## Co2 Ge2 Ru4 Si1 (space group Amm2)
optB88-vdW results
remark: doubtful: it includes the strain energy of another functional's geometry
energy relative to the composition-weighted average of Ru<sub>6</sub>Ge<sub>2</sub>Si and Co<sub>6</sub>Ge<sub>2</sub>Si in their P-62m forms: 0.607 meV/atom